Simulation summary

reaction (EtCp)* → cyclo[C(CHCH3)CHCHCHCH]* + H* on Al-terminated NiAl(100) by harmonic transition-state theory on RPBE//rev-vdW-DF2 -> decadic logarithm of the forward rate coefficient in s⁻¹ at 200 °C 5.0, decadic logarithm of the forward rate coefficient in s⁻¹ at 300 °C 6.4, decadic logarithm of the forward rate coefficient in s⁻¹ at 400 °C 7.4, log10 k_b (s⁻¹ per site, unit coverages) at 300 °C 3.9